First-principles data

[optB88-vdW//r²SCAN+rVV10] amorphous HfO2 with 6.7 OH per nm², reaction O-H* + Hf(NMe2)4 → O-Hf(NMe2)3* + HNMe2 (Hf(NMe2)4 = tetrakis(dimethylamido)hafnium) at a full inhibitor layer of pyrrole (bound by pyrrole + OH* → C4H4N* + H2O; 3.3 per nm²), 1.19 nm² cell (remark: not checked against measurements; an unconfirmed saddle; one patch of a glass that a learned potential made): transition-state energy relative to the separated reactants = -0.40 eV, E_a from the adsorbed state = 0.85 eV, transition-state destabilization by the inhibitor (positive if raised), inhibited minus uninhibited surface at their respective best sites = 1.62 eV
[rev-vdW-DF2//r²SCAN+rVV10] otherwise Cl-terminated Si(001)-(2×1) with rebonded SB steps, reaction Br* + H* → HBr(g) (recombinative desorption) at two neighbouring rebonded atoms at a step's foot (Si-Br and Si-H), 4.73 nm² supercell (remark: r2SCAN+rVV10 missed its lab check on barriers; the saddle may be that of another motion): E_a = 2.63 eV, E_b,rev referenced to the adsorbed products = 0.08 eV, maximum uphill energy along the full pathway through desorption, from any state to any later one = 3.14 eV